Computed values

According to r2SCAN+rVV10, CsAgO2 (Cmcm) has a calculated Kane energy EP of the lowest direct interband transition of 0.00 eV. At the r2SCAN level, BiScKr2F6 (Fm-3m) (gap: HSE06, wavelength: 193, thickness: 500) shows a calculated Kane energy EP of the lowest direct interband transition of 5.38 eV. At the r2SCAN level, SrHgO2 (R-3m) shows a calculated Kane energy EP of the lowest direct interband transition of 0.00 eV. At the r2SCAN level, ZnIn2S4 (P2_1/m) shows a calculated Kane energy EP of the lowest direct interband transition of 2.40 eV and a calculated offset of the absorption edge above Eg of 0.20 eV. According to r2SCAN+rVV10, chalcopyrite AgGaS2 (I-42d) has a calculated Kane energy EP of the lowest direct interband transition of 2.15 eV. According to r2SCAN+rVV10, Mg2ZnBN3 (R3m) has a calculated Kane energy EP of the lowest direct interband transition of 2.66 eV. According to r2SCAN, AgMoO2(AsO4) (Pnma) (gap: G0W0, wavelength: 589, thickness: 500) has a calculated Kane energy EP of the lowest direct interband transition of 0.02 eV. According to r2SCAN+rVV10, TaNbO2Cl4 (C2) (gap: HSE06, wavelength: 378, thickness: 500) has a calculated Kane energy EP of the lowest direct interband transition of 0.01 eV. According to r2SCAN, Ba2TiSnO6 (Amm2) has a calculated Kane energy EP of the lowest direct interband transition of 1.91 eV. According to r2SCAN+rVV10, CsSiBr3 (R3m) has a calculated Kane energy EP of the lowest direct interband transition of 4.44 eV and a calculated offset of the absorption edge above Eg of 0.05 eV. At the r2SCAN+rVV10 level, Rb2AgP (Cmcm) shows a calculated Kane energy EP of the lowest direct interband transition of 0.29 eV and a calculated offset of the absorption edge above Eg of 0.38 eV. At the r2SCAN+rVV10 level, orthorhombic GeS (Pnma) shows a calculated Kane energy EP of the lowest direct interband transition of 0.13 eV. According to r2SCAN, HgIn2S4 (I-4) has a calculated Kane energy EP of the lowest direct interband transition of 4.92 eV and a calculated offset of the absorption edge above Eg of 0.05 eV. According to r2SCAN+rVV10, MgCdSn2P4 (I-4) has a calculated Kane energy EP of the lowest direct interband transition of 3.62 eV and a calculated offset of the absorption edge above Eg of 0.10 eV. According to r2SCAN+rVV10, Hg3ZrTe2Br6 (C2/c) has a calculated Kane energy EP of the lowest direct interband transition of 0.15 eV. According to r2SCAN+rVV10, Ag3TeS3I (R3m) has a calculated Kane energy EP of the lowest direct interband transition of 0.57 eV.